Calculated properties

| crystal | space group | system | functional | result | expt. |
|---|---|---|---|---|---|
| Sc3ZrN4 | Cmmm | neutral N vacancy, N-rich | DFT-r2SCAN | formation energy 4.40 eV | - |
| β-GeSe2 | - | - | DD-r2SCANH with spin-orbit coupling | calculated band gap 2.80 eV | band gap 2.5 eV (crystalline) |